Compound & Symmetry & Case & Functional & Remark & Result \\
\hline
Hf$_6$Mo$_2$WPd$_3$ & Cmmm & - & r2SCAN+SOC & - & density of states within about 0.4 eV of the Fermi energy 0.655 states/eV per atom \\
Hf$_2$S$_3$Se & Pm & under biaxial strain of -2.25% in the (100) plane & r2SCAN+D3(BJ)-ATM & - & volume 22.5 Å^3/atom \\
Nb$_4$VCrC$_2$N$_4$ & Cm & under biaxial strain of -3% in the (100) plane & r2SCAN & without LO-TO splitting & highest Γ-point phonon frequency 764 cm-1 \\
Ga$_2$Al$_4$P$_5$As & P3m1 & - & SevenNet-0 (machine-learned potential) & - & bulk modulus K 78 GPa \\